CuZr (Pm-3m), +1.5% uniaxial strain along [111]; DFT (PBEsol); DOS within ~0.2 eV of E$_F$ 1.355 states/eV per atom; mean magnitude of the group velocity on the Fermi surface 3.039 10⁵ m/s; energy difference ΔE with respect to the unstrained lattice 1.293 meV per atom; uniaxial stress (+ tensile, − compressive) 1.732 GPa
TiMo$_2$Al$_2$ (P4/mbm), (110)-plane biaxial strain: -3.6%, cell clamped out of plane; DFT (r2SCAN); mean distance to the closest neighbouring atom 2.467 Å; shortest bond length from Al to its first coordination sphere 2.365 Å; longest Al bond length in the first coordination shell 2.637 Å
Rb2GeSb2 (Ibam); hybrid DFT (HSE06); computed minimum vertical band gap 1.158 eV; G$_{VRH}$ 7.43 GPa; isotropic Young's modulus in the Voigt–Reuss–Hill (VRH) scheme 19.24 GPa; Poisson's ratio from the Hill-averaged bulk and shear moduli 0.295; speed of sound (longitudinal, polycrystalline) 2.538 km/s; polycrystalline transverse sound velocity 1.369 km/s
Au$_3$Sn (Fm$\bar{3}$m); SCAN; computed bandgap energy 0.00 eV
HfPt$_7$ (Fm$\bar{3}$m); GFN1-xTB (tight binding); mean atomic volume 18.3 Å^3/atom
Hf$_8$Ru$_3$Ni (P4/mmm); PET-OMat-S (machine-learned potential); elastic constant C$_{44}$ 55.87 GPa; Poisson's ratio from the Hill-averaged bulk and shear moduli 0.314; speed of sound (longitudinal, polycrystalline) 4.087 km/s; polycrystalline transverse sound velocity 2.126 km/s; θ$_D$^el 268.1 K
chalcopyrite CdSnP$_2$ (I$\bar{4}$2d), (100) in-plane biaxial strain of -1%; DFT (PBEsol); computed bandgap energy 0.38 eV [expt.: unstrained CdSnP2 (chalcopyrite, I-42d): band gap 1.17 eV (direct, lowest interband transition A)]
Y$_4$AsSb$_2$Se (Imma), Imma-type order, 46% pairs of dissimilar atoms; HISS; computed bandgap energy 0.00 eV
Ti$_3$Ru$_5$ (P4/mmm); PET-OMat-S (machine-learned potential); lowest zone-center optical phonon frequency (negative if imaginary) 43.18 cm^-1
BaSrZr$_2$O$_6$ (Pmma), Pmma-type order, 67% pairs of dissimilar atoms; LAK (remark: doubtful: it includes the strain energy of another functional's geometry); ΔE relative to the Imm2 configuration 2.240 meV per atom
Al$_4$MnCu (P4/mmm); PET-OMat-S (machine-learned potential); mean atomic volume 13.7 Å^3/atom
Sr$_2$ScAuO$_6$ (Fm$\bar{3}$m); DFT (PBEsol); incompressibility 156 GPa
RbTaBr$_3$ (P6$_3$/mmc), with the lattice vectors of RbVBr$_3$; DFT (r2SCAN); mean distance to the closest neighbouring atom 2.913 Å; average distance from the Ta site to its 6 nearest neighbors 2.710 Å
BaAgAlF$_6$ (P312); DFT (r2SCAN); lattice constant a 5.730 Å; lattice parameter c 5.118 Å; D$_{calc}$ 4.407 g/cm3; mean distance to the closest neighbouring atom 1.972 Å; shortest bond length from F to its first coordination sphere 1.817 Å; longest F bond length in the first coordination shell 1.817 Å
PbZrO3 (Pbam), +3% biaxial strain in the (001) plane; DFT (PBEsol); harmonic mean of the directional hole effective masses 0.668 m_e; energy difference ΔE with respect to the unstrained lattice 16.97 meV per atom; average in-plane normal stress (+ tensile, − compressive) 5.774 GPa
PuI$_3$, sheet; DFT (PBEsol) (remark: doubtful); work function φ 5.17 eV
La$_2$Co$_2$SiGeP$_2$ (P2$_1$/m), moments aligned ferromagnetically; DFT (PBEsol); magnetic moment per atom 0.00 Bohr magnetons per atom
CdZn$_3$S$_4$ (P$\bar{4}$m2); DFT (PBEsol); mean atomic volume 20.5 Å^3/atom
Pb$_2$CaNBi (P4/mmm); hybrid DFT (HSE06) (remark: doubtful: it includes the strain energy of another functional's geometry); formation energy from the elements -0.08 eV/atom
ZnHgSSe (P3m1), (10$\bar{1}$0) in-plane biaxial strain of -3%; MACE-MPA-0+D3(BJ) (machine-learned potential); energy difference ΔE with respect to the unstrained lattice 12.72 meV per atom; average in-plane normal stress (+ tensile, − compressive) -2.746 GPa
CaMg$_2$Ge$_2$ (I4/mmm); DFT (PBEsol); mean atomic volume 21.9 Å^3/atom
cubic cesium thorium iodide (Cs2ThI6) (Fm-3m); hybrid DFT (HSE06); computed minimum vertical band gap 3.846 eV
Al$_5$NAs$_2$Bi$_2$ (R3m); N12; mean atomic volume 22.8 Å^3/atom
Ta3W2 (C2/m); DFT (r2SCAN); D$_{calc}$ 17.75 g/cm3; mean distance to the closest neighbouring atom 2.766 Å; lattice constant a 13.35 Å; b lattice parameter 4.557 Å; lattice parameter c 5.659 Å; β angle of the conventional unit cell 98.45 degrees